Sn2GeGa5 (P3m1) | DFT (PBEsol) | enthalpy of formation: 0.1 eV atom⁻¹
Ni2OSe (R-3m) | DFT (PBEsol) | enthalpy of formation: -0.3 eV atom⁻¹
rutile TiO2 (P42/mnm) | DFT (PBE) | enthalpy of formation: -3.0 eV atom⁻¹ [expt.: formation enthalpy = -912 kJ/mol (rutile, 298 K)]
Cs3As5O9 (P31m) | DFT (PBE) | enthalpy of formation: -1.4 eV atom⁻¹
WO3 (P4/nmm) | DFT (PBEsol) (remark: doubtful: it includes the strain energy of another functional's geometry) | enthalpy of formation: -2.2 eV atom⁻¹ [expt.: WO3 (P21/c): formation enthalpy = -200 kcal/mol]
Ru2FeSn (Fm-3m) | r2SCAN meta-GGA | enthalpy of formation: -0.1 eV atom⁻¹
GaSbCl (P-3m1) | vdW-DF-C09 | enthalpy of formation: -0.3 eV atom⁻¹
TaZrNbO6 (P3m1) | DFT (PBE) | enthalpy of formation: -2.7 eV atom⁻¹
BeLiN (P21/c) | r2SCAN+D4 | enthalpy of formation: -1.0 eV atom⁻¹
Al3NP2 (P3m1) | PET-MAD-S 1.6 (machine-learned potential) | enthalpy of formation: -0.7 eV atom⁻¹
Ni2PtMn (Cmmm) | DFT (PBEsol) (remark: not the ground state) | enthalpy of formation: -0.1 eV atom⁻¹
Pb2NbSnO6 (P4/mmm) | DFT (PBE) (remark: doubtful: it includes the strain energy of another functional's geometry) | enthalpy of formation: -1.7 eV atom⁻¹
PdIrCoRuSi8 (Pmm2) | DFT (PBEsol) | enthalpy of formation: -0.5 eV atom⁻¹
SnTiSe4 (P2/m) | DFT (PBEsol) (remark: doubtful: it includes the strain energy of another functional's geometry) | enthalpy of formation: -0.7 eV atom⁻¹
GaB2N2P (P3m1) | MACE-MPA-0 (machine-learned potential) | enthalpy of formation: -0.4 eV atom⁻¹
FeRuBi2O6 (R3) | RPBE | enthalpy of formation: -0.9 eV atom⁻¹